DFT-r2SCAN gives chalcopyrite Ga0.5Al0.5As a structural energy difference relative to the P-4m2 form of -0.37 meV per atom.
PET-OMat-S (machine-learned potential) predicts that ordered Ga0.5Al0.5N (No. 156) has a structural energy difference relative to the P-4m2 form of -6.04 meV per atom.
DFT (LDA) predicts that ordered In0.5Al0.5Sb (No. 160) (remark: doubtful: it includes the strain energy of another functional's geometry) has a structural energy difference relative to the P-4m2 form of 5.04 meV per atom.
DFT-PBEsol gives ordered Ga0.5Al0.5P (No. 160) a structural energy difference relative to the P-4m2 form of -1.17 meV per atom.
PET-MAD-S 1.6 (machine-learned potential) gives ordered CdS0.5Se0.5 (No. 156) a structural energy difference relative to the P-4m2 form of -0.19 meV per atom.
LDA (VWN) gives chalcopyrite InGaP2 (I-42d) (remark: doubtful: it includes the strain energy of another functional's geometry) a structural energy difference relative to the P-4m2 form of -16.76 meV per atom.
WC predicts that ordered Mg0.5Hg0.5S (No. 160) (remark: doubtful: it includes the strain energy of another functional's geometry) has a structural energy difference relative to the P-4m2 form of 1.08 meV per atom.
PET-MAD-S 1.6 (machine-learned potential) gives ordered Hf0.5Zr0.5O2 (No. 65) a structural energy difference relative to the P-4m2 form of 17.95 meV per atom.
DFT-r2SCAN predicts that chalcopyrite silver aluminum diselenide has a structural energy difference relative to the P-4m2 form of -37.32 meV per atom.
PET-OMAD-S+D3(BJ) (machine-learned potential) predicts that ordered Mg0.5Cd0.5Se (No. 160) has a structural energy difference relative to the P-4m2 form of 0.29 meV per atom.
LAK predicts that ordered Mg0.5Cd0.5S (No. 156) has a structural energy difference relative to the P-4m2 form of 4.25 meV per atom.
rev-vdW-DF2 gives BeZnTe2 (I-42d) (remark: doubtful: it includes the strain energy of another functional's geometry) a structural energy difference relative to the P-4m2 form of -13.72 meV per atom.